Simulation summary

Compound & Symmetry & Theory & Volume [Å³ per atom] \\
\hline
Mn2PdGa8 & P4/mmm & r2SCAN meta-GGA & 16.9 \\